## NbO$_4$Tl in C2/c
r2SCAN meta-GGA results
K$_0$: 123 GPa

## Zr19TiSnSb12N3 in Cm
r2SCAN meta-GGA results
K$_0$: 112 GPa